At the ωB97M-V//ωB97X-D3(BJ) level, the formation of Ga(CH$_2$)(CH$_3$)$_2$ and HF from Ga(CH$_3$)$_3$ and a free F atom via gas-phase abstraction shows an enthalpy change from reactants to products at 298 K of -145.4 kJ mol⁻¹, a Δ$_r$G(100 °C, 1 bar) of -154.1 kJ mol⁻¹, a Δ$_r$G(200 °C, 1 bar) of -157.0 kJ mol⁻¹, a Δ$_r$G(300 °C, 1 bar) of -160.0 kJ mol⁻¹ and a Δ$_r$G(400 °C, 1 bar) of -163.0 kJ mol⁻¹.
At the r2SCAN level, Sb at the Σ17 (530)[001] symmetric tilt grain boundary in bcc Mo (substituting on the most open Mo site, one solute atom per 0.87 nm²) (remark: this method missed its lab check) shows a segregation energy ΔE$_{seg}$ from a bulk Mo substitutional site (negative if bound) of -0.87 eV.
According to PBEsol, $\mathrm{P_{i}}$ migration in boron nitride (BN) [No. 216] (path: the lowest for long-range travel, charge +1) (remark: not checked against measurements) has an E$_{mig}$ of 3.71 eV.
At the r2SCAN level, a Zn atom (with a share of the trapped electrons; neighbours O at 2.03 and 2.06 Å; H at 1.72 Å; nearest metal Zn at 2.42 Å; 1.52 Å from the defect) at an O vacancy with one H 2.4 Å away (charge -1; as H on metal; the missing O was bonded to 1 In, 1 Ga and 2 Zn; the metals nearest to the vacant site are Zn at 1.5 Å, Zn at 1.6 Å, In at 2.0 Å, Ga at 3.0 Å and Ga at 3.6 Å) in amorphous InGaZnO_x (In/Ga/Zn molar ratio 1/1/2) (remark: a learned potential made the glass; it may ionize in a larger cell; metals trap two of the electrons, and in HSE06 such forms are almost never as stable as charge +1; includes a lasting rearrangement of the glass) shows an additional s electron count in the atom's sphere compared with its defect-free value of 0.10.
According to harmonic transition-state theory on r2SCAN+rVV10//rev-vdW-DF2, SiH$_2$SiH$_2$(a) → 2 SiH$_2$(a) over the Si/Ti-terminated Ti$_5$Si$_3$(0001) facet (remark: the same calculation in rev-vdW-DF2 missed its lab check on barriers; run without spin, with rev-vdW-DF2's change with spin added; the program warned about an electronic state) has a log10 k$_f$(200 °C) in s⁻¹ of 4.1, a log10 k$_f$(300 °C) in s⁻¹ of 5.7, a log10 k$_f$(400 °C) in s⁻¹ of 6.8 and a log10 of the reverse rate coefficient in s⁻¹ per surface site at 300 °C, for unit coverages of the reacting species of 1.1.
At the HSE06 on r2SCAN geometries level, the 24 In atoms in amorphous InGaZnO_x (In/Ga/Zn molar ratio 2/1/3) (pristine, quenched model 3) (remark: such values missed their lab check, which had only other elements; a learned potential made the glass) shows an average absolute nuclear quadrupole coupling constant C_Q of ¹¹⁵In across all sites of 191 MHz, a mean indium-115 quadrupolar coupling magnitude C_Q for the 8 atoms with 5 oxygen nearest neighbours of 169 MHz and a mean indium-115 quadrupolar coupling magnitude C_Q for the 14 atoms with 6 oxygen nearest neighbours of 205 MHz.
According to HSE06 on r2SCAN geometries, an O atom (bonded to 1 In and 2 Zn; 3.62 Å from the defect) at an O vacancy with one H 2.1 Å away (charge -1; as H on metal; the missing O was bonded to 1 Ga and 2 Zn; the metals nearest to the vacant site are Ga at 1.5 Å, Zn at 1.6 Å, Zn at 1.9 Å, Ga at 3.3 Å and Zn at 3.4 Å) in amorphous InGaZnO_x (In/Ga/Zn molar ratio 1/1/4) (remark: such values missed their lab check; a learned potential made the glass; it may ionize in a larger cell; metals trap two of the electrons, and in HSE06 such forms are almost never as stable as charge +1) has a NQCC C_Q for ¹⁷O of 3.70 MHz.
At the r2SCAN level, Bi diffusing by the vacancy mechanism in dimolybdenum carbide (Mo$_2$C) [No. 60] (on the Mo site, paired with a V_Mo, axes a < c < b) (remark: this method missed its lab check) shows a Q at fixed vacancy concentration of 1.95 eV.
According to RPBE//r2SCAN+rVV10, the reaction O-H* + O-Nb(OEt)4* → (O)2Nb(OEt)3* + EtOH (later ligand exchange; following O-H* + Nb(OEt)5 → O-Nb(OEt)4* + EtOH; the grafted Nb is bonded to one O and one OH of the surface) on OH-covered a-SiO$_2$ with 4.1 OH sites per nm² (1.45 nm² surface cell) (remark: r2SCAN+rVV10 missed its lab check on barriers; one patch of a glass that a learned potential made) has an activation energy of 0.37 eV, a transition-state energy relative to the adsorbed products of 0.79 eV and an overall barrier for reaction and desorption, taken as the largest uphill energy difference from any earlier to any later state of 0.37 eV.
According to HSE06, Ru in an interstitial position in zircon (ZrSiO$_4$) (lowest-energy state along the hop path) (remark: a rival form or path lies close; the supercell may bias an open shell's anisotropy; not checked against measurements) has a lowest principal elastic dipole moment at charge +1 and E$_F$ = E$_v$ (positive sign: defect expands the lattice) of 7.1 eV, a median eigenvalue of P$_{ij}$ for q = +1 and E$_F$ = E$_v$ (positive = lattice expansion) of 12.5 eV and a largest principal value of the elastic dipole tensor in charge state +1 with the Fermi level at the VBM (positive for lattice expansion) of 17.6 eV.
At the PBEsol level, a single W adatom at a close-packed step of Ir(100) (remark: the same calculation in r2SCAN+rVV10 missed its lab check on barriers; the adatom is metastable, as it's lower once it enters or rearranges the surface) shows a hopping activation energy on the upper side of the step, on the terrace of 1.695 eV, a diffusion barrier for hopping along the lower step edge of 1.254 eV, a step-down diffusion barrier via the hopping mechanism, relative to the upper-edge site of 2.229 eV, an Ehrlich-Schwoebel (ES) barrier, hopping mechanism, as descent saddle minus terrace saddle of 0.775 eV, a step-descent barrier by exchange, from the upper step edge of 1.219 eV and an E$_{ES}$ (exchange), descent saddle relative to terrace saddle of -0.236 eV.
At the HSE06 level, a regular As-As bond with added H and OH near the interface of Al2O3 on As-terminated In0.5Ga0.5As(001) (1.2 Å into the In$_{0.5}$Ga$_{0.5}$As from its upper (001) interface with Al$_2$O$_3$, arsenic-terminated (interface 1)) (remark: one site in one model; one charge is only metastable; a lower structure may be missing; includes a wider rearrangement of the stack; this method missed its lab check) shows a (0/-1) charge transition level above the VBM of In$_{0.5}$Ga$_{0.5}$As of 2.14 eV and a (0/-2) charge transition level above the VBM of In$_{0.5}$Ga$_{0.5}$As of 1.23 eV.
At the r2SCAN level, layered hexagonal (held flat) BeO with Mg on 25% of the cation sites (stress-free, one quasi-random Be36Mg12O48 cell) (remark: not checked against measurements) shows an a lattice parameter of 2.863 Å and a unit-cell dimension along the c axis of 4.835 Å.
According to rev-vdW-DF2, an ordered monolayer of the thiol C6H6S (R-SH → RS* + H*, R = phenyl, H* on a surface anion) on bare (001)-oriented monoclinic ZrO$_2$ surface (3.73 molecules/nm², 1 per cell) (remark: this kind of calculation missed its lab check; such changes were mostly too negative; the surface may rebuild to a lower form) has a coating-induced vacuum level shift without band bending of -1.07 eV.
According to ωB97M-V/SMD//B3LYP-D4, hydrolytic cleavage of the tantalum–oxygen bond of the Ta$_2$O$_5$ model compound TaO(OH)$_2$-OTaO(OH)$_2$ by H2O in an aqueous medium (1 additional explicit water molecule(s), neat water, hydrolysis pathway) (remark: this method missed its lab check; rough, as its top isn't a saddle; the metal has fewer neighbors than in many solids, so may react far more easily than its film; the metal may hold too few waters; ωB97M-V's barriers on metals are below measured ones; forms with a further bridge, which can be much lower, were left out) has a gas-phase electronic energy component of the Gibbs free energy of activation at 25 °C of 66.9 kJ mol⁻¹, a continuum solvation term of the activation Gibbs energy ΔG‡ at 25 °C of -16.2 kJ mol⁻¹, a zero-point energy contribution to the Gibbs free energy of activation at 25 °C of 4.4 kJ mol⁻¹, a thermal enthalpy contribution to the Gibbs free energy of activation at 25 °C of -3.2 kJ mol⁻¹ and an entropy term (-TΔS) of the free energy barrier at 25 °C of 6.3 kJ mol⁻¹.
According to HSE06 ΔSCF on r2SCAN+rVV10 geometries, a surface Al atom (bonded to 3 O, and to Cl of the adsorbate; 0.2 Å below the adsorbate-free surface's top heavy atom) beside intact adsorbed ZrCl4 on bare non-crystalline Al$_2$O$_3$ (adsorbate coverage of 0.90 per nm²) (remark: its lab check passed, but had no case like this; one small patch, and a learned potential made the glass; its calibration, in a metal, may not carry over; at best metastable, as a reacted form is lower) has a BE(Al 2p3/2) relative to E$_{vac}$ of the surface prior to adsorption (single-line experimental calibration) of 80.03 eV.